{"formula": "HfTa", "sg": "I41/amd, tetragonal", "xc": "MACE-MPA-0 (machine-learned potential)", "remark": "doubtful: it relaxed to a cell whose proportions differ from the given one's by over 8%", "energy relative to the Cmmm ordering [meV/atom]": -3.739}
{"formula": "ordered Na0.75Rb0.25F", "sg": "Cmmm, orthorhombic", "case": "Imma ordered phase, 42% dissimilar pairs", "xc": "LDA", "remark": "doubtful: it includes the strain energy of another functional's geometry", "energy relative to the Cmmm ordering [meV/atom]": 0.001}